Relaxed structures from a DFT study of these cases:
- H2 adsorbed on amorphous HfO2 with 6.7 OH per nm², carrying the product of O-H* + MoOF4 → O-MoOF3* + HF
- the reaction MoOF3* + H2 → MoHOF2* + HF on amorphous HfO2 with 6.7 OH per nm², carrying the product of O-H* + MoOF4 → O-MoOF3* + HF
- the reaction MoOF3* + H2 → MoHF3(OH)* on amorphous HfO2 with 6.7 OH per nm², carrying the product of O-H* + MoOF4 → O-MoOF3* + HF

They can include metastable forms and reference structures, such as a clean host or a free molecule. Learned potentials proposed many of the starting structures, and made any amorphous part.

A slab (F3H15Hf28MoO64), relaxed in r2SCAN+rVV10 with the first 49 atoms held:
111
Lattice="11.0452 0 0 -0.3012 10.8186 0 0 0 30" pbc="T T F"
H 3.936 6.808 6
O 4.146 7.474 6.655
H 0.503 1.544 7.021
H 2.618 3.776 7.005
O 1.034 0.885 7.479
O 1.971 3.436 7.627
H 6.892 8.544 7.691
O 1.544 9.102 7.87
O 9.528 8.735 8.066
Hf 3.057 7.979 8.209
H 4.377 10.627 8.22
O 2.018 6.307 8.3
O 4.565 9.685 8.312
O 6.901 8.256 8.61
Hf -0.088 9.996 8.558
O 10.165 4.413 8.75
Hf 2.333 1.742 8.914
O 4.261 1.958 8.916
Hf 1.026 4.792 8.981
H 6.879 6.044 8.958
O 9.872 0.572 9.287
O 6.962 5.309 9.578
O 7.57 2.533 9.751
Hf 8.725 8.243 9.782
O 1.72 0.124 9.932
Hf 5.617 9.168 10.042
O 1.548 3.061 10.13
Hf 8.717 4.309 10.109
O 3.958 7.954 10.117
Hf 5.618 2.347 10.356
O 9.403 6.454 10.39
O 10.53 9.066 10.431
O 5.564 0.263 10.567
Hf 8.797 1.012 10.78
O 7.66 9.826 10.836
O 0.983 5.385 10.872
O 5.046 4.194 10.951
O 6.887 7.56 10.973
O 9.74 2.813 11.216
Hf 6.206 5.764 11.69
O 1.466 8.172 11.661
Hf 0.732 10.249 11.7
Hf -0.152 6.857 11.828
Hf 0.517 3.438 11.92
O 7.726 4.499 11.956
O 4.279 2.08 12.061
O 6.846 1.814 12.203
Hf 3.387 7.977 12.179
O 5.192 9.052 12.168
O 9.951 0.171 12.266
O 0.977 1.477 12.338
O 4.175 6.117 12.326
Hf 5.164 0.305 12.645
O 10.292 5.038 12.585
O 2.797 10.181 12.553
Hf 4.018 4.005 12.76
O 9.401 8.109 12.801
Hf 7.379 8.68 12.765
O 2.082 3.867 13.158
O 6.773 6.852 13.475
O 6.695 10.444 13.512
Hf 7.479 3.122 13.599
O 5.774 4.253 13.583
O 0.449 9.911 13.73
O 0.401 6.868 13.901
Hf 10.78 1.061 13.987
O -0.085 3.153 14.216
O 3.017 8.116 14.243
O 8.85 1.727 14.29
O 4.43 0.162 14.536
Hf 10.231 5.157 14.567
O 8.273 4.722 14.786
Hf 10.155 8.603 14.754
Hf 2.254 10.09 14.762
H 5.791 4.852 14.853
O 7.919 8.736 14.905
O 6.51 1.872 15.009
O 3.207 5.217 14.967
O 1.561 1.232 15.068
Hf 7.902 0.143 15.168
Hf 1.844 3.318 15.151
O 3.885 2.89 15.273
Hf 7.435 6.643 15.404
Hf 1.926 6.814 15.37
O 9.614 10.519 15.386
O 9.478 6.835 15.569
O 0.755 5.05 15.803
O 5.876 5.273 15.795
O 0.991 8.622 15.855
Hf 4.92 1.364 16.088
F 5.886 7.774 16.467
Hf 4.174 4.7 16.714
O 3.13 10.703 16.699
O 6.62 0.152 16.819
O 2.364 3.616 17.228
O 2.952 6.446 17.177
H 6.364 10.285 17.507
H 2.61 10.645 17.505
O 5.044 2.877 17.572
H 1.687 4.187 17.613
O 7.615 6.52 17.606
H 3.35 7.114 17.762
H 5.712 3.027 18.245
O 5.176 5.559 18.395
Mo 6.394 7.435 18.463
F 4.577 8.081 18.611
O 7.075 8.981 18.593
H 4.637 5.596 19.192
F 6.55 6.907 20.226
H -0.286 10.786 22.139
H -0.055 10.091 22.253

A slab (F3H15Hf28MoO64), relaxed in r2SCAN+rVV10 with the first 49 atoms held:
111
Lattice="11.0452 0 0 -0.3012 10.8186 0 0 0 30" pbc="T T F"
H 3.936 6.808 6
O 4.146 7.474 6.655
H 0.503 1.544 7.021
H 2.618 3.776 7.005
O 1.034 0.885 7.479
O 1.971 3.436 7.627
H 6.892 8.544 7.691
O 1.544 9.102 7.87
O 9.528 8.735 8.066
Hf 3.057 7.979 8.209
H 4.377 10.627 8.22
O 2.018 6.307 8.3
O 4.565 9.685 8.312
O 6.901 8.256 8.61
Hf -0.088 9.996 8.558
O 10.165 4.413 8.75
Hf 2.333 1.742 8.914
O 4.261 1.958 8.916
Hf 1.026 4.792 8.981
H 6.879 6.044 8.958
O 9.872 0.572 9.287
O 6.962 5.309 9.578
O 7.57 2.533 9.751
Hf 8.725 8.243 9.782
O 1.72 0.124 9.932
Hf 5.617 9.168 10.042
O 1.548 3.061 10.13
Hf 8.717 4.309 10.109
O 3.958 7.954 10.117
Hf 5.618 2.347 10.356
O 9.403 6.454 10.39
O 10.53 9.066 10.431
O 5.564 0.263 10.567
Hf 8.797 1.012 10.78
O 7.66 9.826 10.836
O 0.983 5.385 10.872
O 5.046 4.194 10.951
O 6.887 7.56 10.973
O 9.74 2.813 11.216
Hf 6.206 5.764 11.69
O 1.466 8.172 11.661
Hf 0.732 10.249 11.7
Hf -0.152 6.857 11.828
Hf 0.517 3.438 11.92
O 7.726 4.499 11.956
O 4.279 2.08 12.061
O 6.846 1.814 12.203
Hf 3.387 7.977 12.179
O 5.192 9.052 12.168
O 9.951 0.17 12.266
O 0.978 1.476 12.337
O 4.175 6.117 12.326
Hf 5.165 0.305 12.644
O 10.292 5.038 12.585
O 2.798 10.18 12.552
Hf 4.018 4.005 12.76
O 9.4 8.109 12.801
Hf 7.378 8.681 12.765
O 2.082 3.866 13.159
O 6.773 6.852 13.475
O 6.693 10.444 13.514
Hf 7.478 3.122 13.6
O 5.773 4.252 13.583
O 0.45 9.91 13.731
O 0.4 6.868 13.901
Hf 10.781 1.06 13.987
O -0.085 3.152 14.216
O 3.016 8.117 14.243
O 8.85 1.726 14.289
O 4.425 0.176 14.532
Hf 10.23 5.156 14.567
O 8.273 4.721 14.786
Hf 10.154 8.602 14.754
Hf 2.257 10.092 14.761
H 5.79 4.851 14.854
O 7.92 8.736 14.905
O 6.512 1.872 15.013
O 3.207 5.218 14.967
O 1.563 1.231 15.068
Hf 7.903 0.144 15.169
Hf 1.845 3.317 15.152
O 3.886 2.891 15.279
Hf 7.435 6.643 15.404
Hf 1.926 6.812 15.369
O 9.614 10.519 15.386
O 9.478 6.834 15.569
O 0.755 5.05 15.802
O 5.876 5.273 15.796
O 0.989 8.62 15.858
Hf 4.921 1.363 16.092
F 5.887 7.774 16.466
Hf 4.174 4.701 16.715
O 3.143 10.69 16.695
O 6.621 0.151 16.821
O 2.362 3.619 17.23
O 2.95 6.448 17.176
H 6.366 10.283 17.508
H 2.661 10.567 17.517
O 5.046 2.879 17.574
H 1.685 4.188 17.615
O 7.615 6.519 17.607
H 3.339 7.118 17.763
H 5.713 3.029 18.248
O 5.174 5.563 18.395
Mo 6.395 7.436 18.464
H 1.43 8.938 18.455
F 4.58 8.09 18.611
O 7.08 8.982 18.59
H 1.85 9.021 19.067
H 4.631 5.602 19.191
F 6.548 6.911 20.228

A slab (F3H13Hf28MoO64), relaxed in r2SCAN+rVV10 with the first 49 atoms held:
109
Lattice="11.0452 0 0 -0.3012 10.8186 0 0 0 30" pbc="T T F"
H 3.936 6.808 6
O 4.146 7.474 6.655
H 0.503 1.544 7.021
H 2.618 3.776 7.005
O 1.034 0.885 7.479
O 1.971 3.436 7.627
H 6.892 8.544 7.691
O 1.544 9.102 7.87
O 9.528 8.735 8.066
Hf 3.057 7.979 8.209
H 4.377 10.627 8.22
O 2.018 6.307 8.3
O 4.565 9.685 8.312
O 6.901 8.256 8.61
Hf -0.088 9.996 8.558
O 10.165 4.413 8.75
Hf 2.333 1.742 8.914
O 4.261 1.958 8.916
Hf 1.026 4.792 8.981
H 6.879 6.044 8.958
O 9.872 0.572 9.287
O 6.962 5.309 9.578
O 7.57 2.533 9.751
Hf 8.725 8.243 9.782
O 1.72 0.124 9.932
Hf 5.617 9.168 10.042
O 1.548 3.061 10.13
Hf 8.717 4.309 10.109
O 3.958 7.954 10.117
Hf 5.618 2.347 10.356
O 9.403 6.454 10.39
O 10.53 9.066 10.431
O 5.564 0.263 10.567
Hf 8.797 1.012 10.78
O 7.66 9.826 10.836
O 0.983 5.385 10.872
O 5.046 4.194 10.951
O 6.887 7.56 10.973
O 9.74 2.813 11.216
Hf 6.206 5.764 11.69
O 1.466 8.172 11.661
Hf 0.732 10.249 11.7
Hf -0.152 6.857 11.828
Hf 0.517 3.438 11.92
O 7.726 4.499 11.956
O 4.279 2.08 12.061
O 6.846 1.814 12.203
Hf 3.387 7.977 12.179
O 5.192 9.052 12.168
O 9.968 0.166 12.257
O 0.988 1.482 12.339
O 4.174 6.117 12.329
Hf 5.167 0.302 12.635
O 10.297 5.043 12.594
O 2.8 10.179 12.555
Hf 4.015 3.996 12.747
O 9.41 8.11 12.789
Hf 7.383 8.677 12.762
O 2.08 3.884 13.161
O 6.785 6.857 13.489
O 6.691 10.451 13.499
Hf 7.485 3.138 13.61
O 5.767 4.251 13.568
O 0.458 9.915 13.732
O 0.402 6.879 13.908
Hf 10.786 1.067 13.985
O 8.854 1.723 14.246
O -0.082 3.156 14.224
O 3.015 8.118 14.247
O 4.425 0.199 14.527
Hf 10.208 5.162 14.578
Hf 10.151 8.614 14.743
O 8.273 4.701 14.787
H 5.745 4.937 14.79
Hf 2.26 10.103 14.754
O 7.941 8.767 14.867
O 3.179 5.22 15.007
Hf 7.907 0.142 15.146
O 1.571 1.238 15.07
O 6.564 1.889 15.094
Hf 1.837 3.333 15.154
O 3.9 2.905 15.268
Hf 1.902 6.827 15.371
O 9.624 10.533 15.39
Hf 7.417 6.698 15.458
O 9.472 6.861 15.574
O 5.805 5.362 15.728
O 0.736 5.059 15.814
O 0.994 8.628 15.869
Hf 4.928 1.367 16.092
Hf 4.177 4.679 16.708
F 6.251 7.793 16.704
O 3.126 10.705 16.705
O 6.215 10.74 16.705
H 6.046 9.822 16.975
O 2.354 3.604 17.23
O 2.992 6.441 17.185
O 7.835 5.839 17.496
H 2.533 10.752 17.46
O 5.038 2.885 17.565
H 1.668 4.155 17.625
H 5.447 6.57 17.89
H 3.03 6.92 18.016
O 5.33 5.686 18.304
H 5.439 2.966 18.446
Mo 7.23 5.32 19.038
F 8.701 4.291 19.53
F 6.23 3.823 19.71
O 7.298 6.634 20.067

A slab (F2H14Hf28MoO64), relaxed in r2SCAN+rVV10 with the first 49 atoms held:
109
Lattice="11.0452 0 0 -0.3012 10.8186 0 0 0 30" pbc="T T F"
H 3.936 6.808 6
O 4.146 7.474 6.655
H 0.503 1.544 7.021
H 2.618 3.776 7.005
O 1.034 0.885 7.479
O 1.971 3.436 7.627
H 6.892 8.544 7.691
O 1.544 9.102 7.87
O 9.528 8.735 8.066
Hf 3.057 7.979 8.209
H 4.377 10.627 8.22
O 2.018 6.307 8.3
O 4.565 9.685 8.312
O 6.901 8.256 8.61
Hf -0.088 9.996 8.558
O 10.165 4.413 8.75
Hf 2.333 1.742 8.914
O 4.261 1.958 8.916
Hf 1.026 4.792 8.981
H 6.879 6.044 8.958
O 9.872 0.572 9.287
O 6.962 5.309 9.578
O 7.57 2.533 9.751
Hf 8.725 8.243 9.782
O 1.72 0.124 9.932
Hf 5.617 9.168 10.042
O 1.548 3.061 10.13
Hf 8.717 4.309 10.109
O 3.958 7.954 10.117
Hf 5.618 2.347 10.356
O 9.403 6.454 10.39
O 10.53 9.066 10.431
O 5.564 0.263 10.567
Hf 8.797 1.012 10.78
O 7.66 9.826 10.836
O 0.983 5.385 10.872
O 5.046 4.194 10.951
O 6.887 7.56 10.973
O 9.74 2.813 11.216
Hf 6.206 5.764 11.69
O 1.466 8.172 11.661
Hf 0.732 10.249 11.7
Hf -0.152 6.857 11.828
Hf 0.517 3.438 11.92
O 7.726 4.499 11.956
O 4.279 2.08 12.061
O 6.846 1.814 12.203
Hf 3.387 7.977 12.179
O 5.192 9.052 12.168
O 9.945 0.171 12.268
O 0.976 1.473 12.337
O 4.174 6.118 12.324
Hf 5.166 0.307 12.644
O 10.288 5.038 12.579
O 2.792 10.178 12.551
Hf 4.025 4.003 12.775
O 9.401 8.103 12.821
Hf 7.379 8.68 12.763
O 2.083 3.88 13.152
O 6.773 6.86 13.465
O 6.7 10.445 13.506
Hf 7.471 3.127 13.592
O 5.785 4.288 13.586
O 0.444 9.905 13.73
O 0.408 6.857 13.905
Hf 10.774 1.058 13.984
O -0.082 3.148 14.195
O 8.849 1.74 14.304
O 3.013 8.115 14.252
O 4.431 0.14 14.53
Hf 10.252 5.147 14.562
O 8.287 4.724 14.804
H 5.747 4.988 14.834
Hf 10.165 8.602 14.77
Hf 2.253 10.078 14.761
O 7.882 8.716 14.922
O 6.49 1.878 14.964
O 3.209 5.242 14.966
O 1.554 1.227 15.065
Hf 1.85 3.303 15.138
Hf 7.892 0.154 15.164
O 3.891 2.898 15.207
Hf 7.496 6.627 15.379
Hf 1.924 6.802 15.39
O 9.599 10.509 15.377
O 9.518 6.822 15.602
O 0.761 5.021 15.799
O 5.834 5.42 15.767
O 0.984 8.626 15.856
Hf 4.908 1.371 16.062
Hf 4.167 4.715 16.722
O 3.131 10.709 16.691
O 6.612 0.2 16.793
H 5.051 7.729 17.102
O 2.39 3.57 17.204
O 2.87 6.386 17.214
O 7.242 7.108 17.398
O 5.065 2.889 17.525
H 6.285 10.367 17.533
H 2.636 10.63 17.512
H 1.719 4.12 17.625
H 3.153 6.957 17.958
H 5.742 3.021 18.194
O 5.164 5.507 18.365
Mo 5.971 7.61 18.555
O 6.268 9.274 18.724
F 4.104 7.778 19.139
H 4.908 5.316 19.274
F 6.296 6.799 20.227

A slab (F3H15Hf28MoO64), relaxed in r2SCAN+rVV10 with the first 49 atoms held:
111
Lattice="11.0452 0 0 -0.3012 10.8186 0 0 0 30" pbc="T T F"
H 3.936 6.808 6
O 4.146 7.474 6.655
H 0.503 1.544 7.021
H 2.618 3.776 7.005
O 1.034 0.885 7.479
O 1.971 3.436 7.627
H 6.892 8.544 7.691
O 1.544 9.102 7.87
O 9.528 8.735 8.066
Hf 3.057 7.979 8.209
H 4.377 10.627 8.22
O 2.018 6.307 8.3
O 4.565 9.685 8.312
O 6.901 8.256 8.61
Hf -0.088 9.996 8.558
O 10.165 4.413 8.75
Hf 2.333 1.742 8.914
O 4.261 1.958 8.916
Hf 1.026 4.792 8.981
H 6.879 6.044 8.958
O 9.872 0.572 9.287
O 6.962 5.309 9.578
O 7.57 2.533 9.751
Hf 8.725 8.243 9.782
O 1.72 0.124 9.932
Hf 5.617 9.168 10.042
O 1.548 3.061 10.13
Hf 8.717 4.309 10.109
O 3.958 7.954 10.117
Hf 5.618 2.347 10.356
O 9.403 6.454 10.39
O 10.53 9.066 10.431
O 5.564 0.263 10.567
Hf 8.797 1.012 10.78
O 7.66 9.826 10.836
O 0.983 5.385 10.872
O 5.046 4.194 10.951
O 6.887 7.56 10.973
O 9.74 2.813 11.216
Hf 6.206 5.764 11.69
O 1.466 8.172 11.661
Hf 0.732 10.249 11.7
Hf -0.152 6.857 11.828
Hf 0.517 3.438 11.92
O 7.726 4.499 11.956
O 4.279 2.08 12.061
O 6.846 1.814 12.203
Hf 3.387 7.977 12.179
O 5.192 9.052 12.168
O 9.951 0.171 12.266
O 0.978 1.477 12.337
O 4.175 6.117 12.326
Hf 5.165 0.305 12.645
O 10.292 5.038 12.585
O 2.797 10.181 12.553
Hf 4.018 4.005 12.76
O 9.401 8.109 12.801
Hf 7.379 8.68 12.765
O 2.082 3.867 13.158
O 6.773 6.852 13.475
O 6.695 10.444 13.512
Hf 7.479 3.122 13.599
O 5.774 4.253 13.583
O 0.449 9.911 13.73
O 0.401 6.868 13.901
Hf 10.78 1.061 13.987
O -0.085 3.153 14.215
O 3.017 8.116 14.243
O 8.85 1.727 14.29
O 4.431 0.162 14.536
Hf 10.231 5.157 14.567
O 8.274 4.722 14.786
Hf 10.155 8.603 14.754
Hf 2.255 10.09 14.761
H 5.791 4.851 14.854
O 7.92 8.736 14.905
O 6.51 1.871 15.009
O 3.207 5.217 14.967
O 1.562 1.232 15.068
Hf 7.902 0.143 15.168
Hf 1.845 3.318 15.15
O 3.886 2.89 15.273
Hf 7.435 6.643 15.404
Hf 1.926 6.814 15.371
O 9.614 10.519 15.386
O 9.478 6.835 15.569
O 0.755 5.05 15.803
O 5.876 5.272 15.796
O 0.992 8.622 15.855
Hf 4.92 1.364 16.088
F 5.885 7.774 16.467
Hf 4.174 4.7 16.714
O 3.13 10.703 16.699
O 6.62 0.152 16.819
O 2.364 3.616 17.228
O 2.951 6.446 17.177
H 6.363 10.284 17.507
H 2.609 10.646 17.504
O 5.044 2.877 17.572
H 1.687 4.185 17.614
O 7.616 6.521 17.606
H 3.35 7.113 17.762
H 5.713 3.027 18.245
O 5.176 5.559 18.395
Mo 6.394 7.435 18.463
F 4.577 8.082 18.611
O 7.077 8.982 18.592
H 4.638 5.595 19.193
F 6.55 6.906 20.226
H 10.137 0.012 23.133
H 9.891 10.216 23.543

A slab (F3H15Hf28MoO64), relaxed in r2SCAN+rVV10 with the first 49 atoms held:
111
Lattice="11.0452 0 0 -0.3012 10.8186 0 0 0 30" pbc="T T F"
H 3.936 6.808 6
O 4.146 7.474 6.655
H 0.503 1.544 7.021
H 2.618 3.776 7.005
O 1.034 0.885 7.479
O 1.971 3.436 7.627
H 6.892 8.544 7.691
O 1.544 9.102 7.87
O 9.528 8.735 8.066
Hf 3.057 7.979 8.209
H 4.377 10.627 8.22
O 2.018 6.307 8.3
O 4.565 9.685 8.312
O 6.901 8.256 8.61
Hf -0.088 9.996 8.558
O 10.165 4.413 8.75
Hf 2.333 1.742 8.914
O 4.261 1.958 8.916
Hf 1.026 4.792 8.981
H 6.879 6.044 8.958
O 9.872 0.572 9.287
O 6.962 5.309 9.578
O 7.57 2.533 9.751
Hf 8.725 8.243 9.782
O 1.72 0.124 9.932
Hf 5.617 9.168 10.042
O 1.548 3.061 10.13
Hf 8.717 4.309 10.109
O 3.958 7.954 10.117
Hf 5.618 2.347 10.356
O 9.403 6.454 10.39
O 10.53 9.066 10.431
O 5.564 0.263 10.567
Hf 8.797 1.012 10.78
O 7.66 9.826 10.836
O 0.983 5.385 10.872
O 5.046 4.194 10.951
O 6.887 7.56 10.973
O 9.74 2.813 11.216
Hf 6.206 5.764 11.69
O 1.466 8.172 11.661
Hf 0.732 10.249 11.7
Hf -0.152 6.857 11.828
Hf 0.517 3.438 11.92
O 7.726 4.499 11.956
O 4.279 2.08 12.061
O 6.846 1.814 12.203
Hf 3.387 7.977 12.179
O 5.192 9.052 12.168
O 9.953 0.17 12.264
O 0.979 1.478 12.338
O 4.176 6.118 12.327
Hf 5.162 0.303 12.645
O 10.292 5.039 12.585
O 2.799 10.182 12.552
Hf 4.019 4.004 12.761
O 9.401 8.109 12.801
Hf 7.378 8.68 12.765
O 2.082 3.87 13.157
O 6.773 6.853 13.475
O 6.694 10.444 13.512
Hf 7.481 3.123 13.598
O 5.775 4.254 13.582
O 0.45 9.912 13.73
O 0.401 6.87 13.901
Hf 10.78 1.061 13.987
O -0.085 3.153 14.216
O 3.016 8.118 14.242
O 8.851 1.728 14.289
O 4.431 0.161 14.537
Hf 10.231 5.158 14.568
O 8.275 4.721 14.788
Hf 10.154 8.603 14.753
Hf 2.254 10.09 14.763
H 5.793 4.851 14.851
O 7.919 8.737 14.905
O 6.514 1.873 15.011
O 3.206 5.22 14.967
O 1.561 1.233 15.069
Hf 1.844 3.319 15.149
Hf 7.902 0.144 15.167
O 3.887 2.892 15.264
Hf 7.435 6.644 15.406
Hf 1.926 6.815 15.37
O 9.613 10.52 15.385
O 9.478 6.836 15.569
O 0.755 5.051 15.803
O 5.876 5.273 15.793
O 0.992 8.625 15.855
Hf 4.919 1.367 16.085
F 5.89 7.774 16.469
Hf 4.175 4.704 16.713
O 3.128 10.708 16.7
O 6.616 0.15 16.818
O 2.369 3.61 17.224
O 2.953 6.452 17.177
H 6.353 10.279 17.501
H 2.604 10.659 17.504
O 5.046 2.882 17.569
H 1.694 4.172 17.625
O 7.618 6.51 17.606
H 3.357 7.121 17.756
H 5.72 3.036 18.236
O 5.177 5.559 18.394
Mo 6.401 7.426 18.469
F 4.586 8.081 18.62
O 7.085 8.971 18.594
H 4.618 5.602 19.178
H 2.432 5.457 19.961
H 2.636 4.78 20.192
F 6.564 6.895 20.229
